Calculated properties

HSE gives Ca2ZnNi2 [Immm, orthorhombic] a lowest optical phonon at the zone centre (negative if imaginary) of 94.30 cm⁻¹.

PET-OMat-S (machine-learned potential) predicts that Rb2InBiIBr5 [P1, triclinic] has a lowest optical phonon at the zone centre (negative if imaginary) of 27.04 cm⁻¹.

PET-OMAD-S (machine-learned potential) gives RbCaSbI6 [P312, trigonal] (+1.5% biaxial strain in the (0001) plane) a lowest optical phonon at the zone centre (negative if imaginary) of 10.63 cm⁻¹.

optB88-vdW gives KMg4Sb3 [R-3m] (+3% biaxial strain in the (0001) plane) a lowest optical phonon at the zone centre (negative if imaginary) of 48.43 cm⁻¹.

AM05 gives Sr2In2O5 [P4/mmm] a lowest optical phonon at the zone centre (negative if imaginary) of -113.9 cm⁻¹.

GGA-PBEsol gives Zn2NiSi [P63/mmc, hexagonal] a lowest optical phonon at the zone centre (negative if imaginary) of 87.73 cm⁻¹, a resistivity from phonons at 300 K (in the basal plane) of 8.454 μΩ cm, a resistivity from phonons at 300 K (along c) of 28.03 μΩ cm, an electron-phonon coupling constant λ of 0.370 and an electrons' mean free path at 300 K of 13.08 nm.

PET-OMAD-S (machine-learned potential) predicts that Sc2Zr3N4 [P-3m1, trigonal] has a lowest optical phonon at the zone centre (negative if imaginary) of 79.91 cm⁻¹.

GGA-PBEsol gives BaGe2Te3 [P-3m1] a lowest optical phonon at the zone centre (negative if imaginary) of -25.69 cm⁻¹.

GGA-PBEsol predicts that Cs2CdO2 [I4/mmm, tetragonal] has a lowest optical phonon at the zone centre (negative if imaginary) of 46.72 cm⁻¹, a mean electronic relative permittivity of 3.452, a mean lattice thermal conductivity at 300 K of 1.063 W/(m K), a lattice thermal conductivity across the c axis at 300 K of 0.868 W/(m K), a lattice thermal conductivity along the c axis at 300 K of 1.454 W/(m K) and a mean lattice thermal conductivity at 300 K with a single isotope of each element of 1.064 W/(m K).

SevenNet-0 (machine-learned potential) predicts that Ga4AlN4As [I-4m2, tetragonal] (at 10 GPa) (remark: doubtful: it relaxed to a cell whose proportions differ from the given one's by over 8%) has a lowest optical phonon at the zone centre (negative if imaginary) of 56.97 cm⁻¹.

PET-OMAD-S (machine-learned potential) predicts that ZnScS2 [R-3m, rhombohedral] has a lowest optical phonon at the zone centre (negative if imaginary) of 90.32 cm⁻¹.

HSE gives KLa2NbO6 [C2/m, monoclinic] (+3% biaxial strain in the (010) plane) a lowest optical phonon at the zone centre (negative if imaginary) of 81.29 cm⁻¹.

r²SCAN gives BaSiF6 [Fm-3m, cubic] (+4.5% biaxial strain in the (001) plane, other dimensions held) a lowest optical phonon at the zone centre (negative if imaginary) of 51.11 cm⁻¹, a mean electronic relative permittivity of 1.695, a long-wavelength refractive index (mean over directions) of 1.302 and a birefringence (extraordinary less ordinary index) of 0.009.

GGA-PBEsol predicts that Ti3Pt2Al [P4/mmm, tetragonal] has a lowest optical phonon at the zone centre (negative if imaginary) of 68.70 cm⁻¹.

PET-OMAD-S (machine-learned potential) gives In2AlBi3 [Cm, monoclinic] a lowest optical phonon at the zone centre (negative if imaginary) of 17.83 cm⁻¹.

HSE predicts that W2MoNi [P4/mmm, tetragonal] has a lowest optical phonon at the zone centre (negative if imaginary) of 148.7 cm⁻¹.